Simulation summary

O-site N neighboring a Sc vacancy defect in cubic scandium oxide (No. 206) (minimum-energy configuration at every charge state) was studied in r2SCAN meta-GGA (remark: not checked against measurements), where its charge-state transition level (2+/+) referenced to the VBM equals 1.47 eV, its pressure coefficient of ε(+2/+1) − E$_V$ equals -21 meV/GPa and its d[E$_C$ − ε(+2/+1)]/dP equals 29 meV/GPa. Within rev-vdW-DF2, N_ad on free-standing ML MoSi$_2$N$_4$ (remark: such values missed their lab check) is found to have a charge-state transition level (+/0) referenced to the VBM of -0.32 eV, a charge-state transition level (+/0) under the CBM of 2.09 eV, a (+1/0) transition level referenced to vacuum of -5.90 eV, a charge-state transition level (0/−) referenced to the VBM of 0.92 eV, a charge-state transition level (0/−) under the CBM of 0.84 eV and a (0/-1) transition level referenced to vacuum of -4.66 eV. O-site N neighboring Hf-site Sr in polar orthorhombic hafnium oxide (No. 29) (minimum-energy configuration at every charge state) was studied in r2SCAN meta-GGA (remark: its two charges lie on unlike sites or axes; not checked against measurements), where its charge-state transition level (+/0) referenced to the VBM equals 0.86 eV, its pressure coefficient of ε(+1/0) − E$_V$ equals -15 meV/GPa and its d[E$_C$ − ε(+1/0)]/dP equals 26 meV/GPa. Within HSE06 hybrid DFT, O-site N neighboring Hf-site Ta in HfZrO$_4$ (HZO) (No. 7) (ordered alloy, lowest-energy configuration for each charge state) (remark: not checked against measurements) is found to have a charge-state transition level (−/2−) referenced to the VBM of 5.18 eV, a pressure coefficient of ε(-1/-2) − E$_V$ of 25 meV/GPa and a d[E$_C$ − ε(-1/-2)]/dP of -14 meV/GPa. Within DD-RSH-CAM, Ti at an interstitial site in bixbyite lanthanum oxide (remark: a lower state may be missing; less sure for a partly filled d or f shell; r2SCAN misplaces the host's 4f levels; the host's gap may be too wide; this method missed its lab check) is found to have a charge-state transition level (4+/3+) referenced to the VBM of 3.83 eV, a charge-state transition level (4+/3+) under the CBM of 2.38 eV, a charge-state transition level (3+/2+) referenced to the VBM of 4.51 eV and a charge-state transition level (3+/2+) under the CBM of 1.71 eV. Within DD-RSH-CAM, Al-site K in Al$_4$Sb$_3$As (No. 215) (alloy with ordered site occupancies) (remark: not converged with the cell's size; spin-orbit coupling matters here, and is left out; a charge may not be stable) is found to have a charge-state transition level (+/0) referenced to the VBM of 0.29 eV and a charge-state transition level (+/0) under the CBM of 1.18 eV. Within HSE06 hybrid DFT, Si-site Al neighboring Si-site B in zircon-type hafnium silicate (minimum-energy configuration at every charge state) (remark: the pair may not be bound; not checked against measurements) is found to have a charge-state transition level (−/2−) referenced to the VBM of 1.46 eV, a pressure coefficient of ε(-1/-2) − E$_V$ of 0 meV/GPa and a d[E$_C$ − ε(-1/-2)]/dP of 25 meV/GPa. Within rev-vdW-DF2, Cl_ad on free-standing ML SnO (remark: the electrons may not be bound; an unsure charge correction; such values missed their lab check) is found to have a charge-state transition level (−/2−) referenced to the VBM of 3.90 eV, a charge-state transition level (−/2−) under the CBM of -0.85 eV and a (-1/-2) transition level referenced to vacuum of -1.68 eV. Within DD-RSH-CAM, Se-site I in cristobalite-like germanium diselenide (No. 122) (remark: a charge may not be stable; this method missed its lab check) is found to have a charge-state transition level (−/3−) referenced to the VBM of 2.81 eV and a charge-state transition level (−/3−) under the CBM of 0.04 eV. Within G0W0 from r²SCAN + r²SCAN relaxation energies, Ta-site Co in Ta$_3$N$_5$ (tantalum(V) nitride) (No. 63) (Wyckoff position 4c, coordinated by 6 N at an average distance of 2.08 Å) (remark: less sure for a partly filled d or f shell; not converged with the cell's size; not checked against measurements) is found to have a charge-state transition level (3+/2+) referenced to the VBM of 0.90 eV. Interstitial B in BN (F-43m) (net spin 0 μB at charge +3 and 1 μB at charge +2) was studied in r2SCAN meta-GGA (remark: one charge is never the lowest (negative U); this method missed its lab check), where its charge-state transition level (3+/2+) referenced to the VBM equals 2.33 eV and its charge-state transition level (3+/2+) under the CBM equals 2.67 eV. A Ga-on-As antisite neighboring H at an interstitial site in GaAs (gallium arsenide) (μ$_{tot}$(q = 0) = 1 μB, μ$_{tot}$(q = -1) = 0 μB) was studied in HISS (remark: this method missed its lab check), where its charge-state transition level (0/−) referenced to the VBM equals 0.58 eV and its charge-state transition level (0/−) under the CBM equals 1.14 eV. Within HSE06 hybrid DFT, Ga-site Ba in luzonite Ga$_3$AlAs$_4$ (alloy with ordered site occupancies) (remark: not checked against measurements) is found to have a charge-state transition level (+/0) referenced to the VBM of 0.23 eV, a charge-state transition level (+/0) under the CBM of 1.45 eV, a charge-state transition level (0/−) referenced to the VBM of 0.66 eV and a charge-state transition level (0/−) under the CBM of 1.01 eV. Within DD-r²SCAN, a substitutional Ga atom neighboring a substitutional Se atom in Si (silicon) (minimum-energy configuration at every charge state) is found to have a charge-state transition level (+/0) referenced to the VBM of 0.86 eV, a pressure coefficient of ε(+1/0) − E$_V$ of -5 meV/GPa and a d[E$_C$ − ε(+1/0)]/dP of -12 meV/GPa. Within HSE06 hybrid DFT, In-site Ti in InAlP$_2$ (No. 115) (remark: less sure for a partly filled d or f shell; this method missed its lab check) is found to have a charge-state transition level (+/0) referenced to the VBM of 0.62 eV, a charge-state transition level (+/0) under the CBM of 1.64 eV, a charge-state transition level (0/−) referenced to the VBM of 1.79 eV and a charge-state transition level (0/−) under the CBM of 0.47 eV. Interstitial Al in Ge4SeS3 (P-1) (an ordered alloy) was studied in r²SCAN+rVV10 with HSE06 band edges (remark: a lower state may be missing; a charge may not be stable), where its charge-state transition level (3+/2+) referenced to the VBM equals 0.41 eV, its charge-state transition level (3+/2+) under the CBM equals 1.21 eV, its charge-state transition level (2+/+) referenced to the VBM equals 0.48 eV and its charge-state transition level (2+/+) under the CBM equals 1.13 eV. Ge-site P neighboring a Ge vacancy defect in zinc-blende SiGe (alloy with ordered site occupancy, spin-only moment 1 μ_B at charge state 0, 0 μ_B at charge state -1) was studied in r2SCAN meta-GGA (remark: the same atoms are lower as another defect; it has rearranged away from the named sites; this method missed its lab check), where its charge-state transition level (0/−) referenced to the VBM equals 0.37 eV and its charge-state transition level (0/−) under the CBM equals 0.41 eV. Sc on Se's site in free-standing monolayer 2H-WSe2 was studied in rev-vdW-DF2 (remark: such values missed their lab check), where its charge-state transition level (+/0) referenced to the VBM equals 0.10 eV, its charge-state transition level (+/0) under the CBM equals 1.50 eV, its (+1/0) transition level referenced to vacuum equals -5.21 eV, its charge-state transition level (0/−) referenced to the VBM equals 1.17 eV, its charge-state transition level (0/−) under the CBM equals 0.43 eV and its (0/-1) transition level referenced to vacuum equals -4.14 eV. Within r2SCAN meta-GGA, Al-site Zr neighboring H at an interstitial site in alpha-alumina (minimum-energy configuration at every charge state) (remark: not checked against measurements) is found to have a charge-state transition level (0/−) referenced to the VBM of 6.25 eV, a pressure coefficient of ε(0/-1) − E$_V$ of 16 meV/GPa and a d[E$_C$ − ε(0/-1)]/dP of 34 meV/GPa. Pb-site Zn in orthorhombic lead zirconate (Wyckoff site 4g, coordinated by 4 O atoms, average bond length 2.50 Å) was studied in G0W0 from r²SCAN + r²SCAN relaxation energies (remark: may be too deep; the host's gap is unsure; not converged with the cell's size; not checked against measurements), where its charge-state transition level (0/2−) referenced to the VBM equals 3.48 eV. a vacancy of In beside an adatom of H in free-standing monolayer InSe was studied in HSE06 hybrid DFT (remark: one charge is never the lowest in HSE06 (negative U); a lower state was found; such values missed their lab check), where its charge-state transition level (2+/+) referenced to the VBM equals 0.31 eV, its charge-state transition level (2+/+) under the CBM equals 1.96 eV and its (+2/+1) transition level referenced to vacuum equals -6.13 eV. Y-site Re in trigonal yttrium oxyfluoride was studied in HSE06 hybrid DFT (remark: spin-orbit coupling matters here, and is left out; less sure for a partly filled d or f shell; the host's gap may be too narrow), where its charge-state transition level (2−/3−) referenced to the VBM equals 5.90 eV and its charge-state transition level (2−/3−) under the CBM equals 0.74 eV. the adsorbed Ni atom on suspended single-layer penta-PdS$_2$ was studied in dielectric-dependent range-separated hybrid r²SCAN (remark: such values missed their lab check), where its charge-state transition level (+/0) referenced to the VBM equals -0.02 eV, its charge-state transition level (+/0) under the CBM equals 2.77 eV, its (+1/0) transition level referenced to vacuum equals -6.55 eV, its charge-state transition level (0/−) referenced to the VBM equals 2.18 eV, its charge-state transition level (0/−) under the CBM equals 0.58 eV and its (0/-1) transition level referenced to vacuum equals -4.35 eV. Within HSE06 hybrid DFT, Al-site Pd in AlN (aluminum nitride) (μ$_{tot}$(q = +1) = 2 μB, μ$_{tot}$(q = 0) = 3 μB) is found to have a charge-state transition level (+/0) referenced to the VBM of 1.14 eV and a charge-state transition level (+/0) under the CBM of 4.45 eV. Li on Zn's site next to N on O's site in InGaZnO4 (P2/m) (with its cations ordered, on the O site with 2 Ga + 2 Zn neighbours at a mean 2.03 Å, net spin 1 μB at charge +3 and 2 μB at charge +2, in a metastable form at charge +3) was studied in DD-r²SCAN (remark: it has rearranged away from the named sites; one charge is never the lowest (negative U)), where its charge-state transition level (3+/2+) referenced to the VBM equals 0.32 eV and its charge-state transition level (3+/2+) under the CBM equals 3.76 eV. C-site Cr in Si$_2$CN$_4$ (silicon carbodiimide nitride) (No. 41) was studied in HSE06 hybrid DFT (remark: less sure for a partly filled d or f shell; a charge may not be stable; the host's gap may be too narrow; this method missed its lab check), where its charge-state transition level (2+/+) referenced to the VBM equals 0.13 eV and its charge-state transition level (2+/+) under the CBM equals 5.65 eV. Ba-site Co in rhombohedral barium titanate (No. 160) was studied in HSE06 hybrid DFT (remark: less sure for a partly filled d or f shell; the host's gap is unsure; this method missed its lab check), where its charge-state transition level (0/−) referenced to the VBM equals 3.86 eV and its charge-state transition level (0/−) under the CBM equals 0.30 eV. Mg on Ga's site next to a vacancy of Ga in wurtzite GaN (P63mc) (net spin 0 μB at charge 0 and 1 μB at charge -1, in a metastable form at charge -1) was studied in r2SCAN meta-GGA (remark: the spin is unsure; this method missed its lab check), where its charge-state transition level (0/−) referenced to the VBM equals 1.26 eV and its charge-state transition level (0/−) under the CBM equals 1.11 eV. Within r²SCAN+rVV10 with spin–orbit coupling, CF-for-S substitution in a suspended 2H-WS$_2$ monolayer (remark: a carrier spreads over the cell; such values missed their lab check) is found to have a charge-state transition level (0/−) referenced to the VBM of 0.46 eV, a charge-state transition level (0/−) under the CBM of 1.25 eV and a (0/-1) transition level referenced to vacuum of -5.26 eV. Within PBEsol on r²SCAN geometries, an extra Zn atom in borophosphosilicate glass with three B and two P to 14 Si (mean over cells' lowest sites) (remark: not checked against measurements; the glass is a bond-switching model) is found to have a charge-state transition level (2+/0) referenced to the VBM of 2.21 eV. Within PBEsol on r²SCAN geometries, an extra Ni atom in amorphous SiBCN with 8% H (mean over cells' lowest sites) (remark: not checked against measurements; the glass is a bond-switching model; the guest binds to a flaw of the glass in some cells; an electronic state is unsure; this method may prefer other sites) is found to have a charge-state transition level (2+/0) referenced to the VBM of 0.65 eV. Within DD-RSH-CAM, Mg-site Sn in MgZn$_7$Se$_8$ (No. 216) (alloy with ordered site occupancies) is found to have a charge-state transition level (2+/+) referenced to the VBM of 1.84 eV, a charge-state transition level (2+/+) under the CBM of 1.36 eV, a charge-state transition level (+/0) referenced to the VBM of 2.10 eV and a charge-state transition level (+/0) under the CBM of 1.11 eV.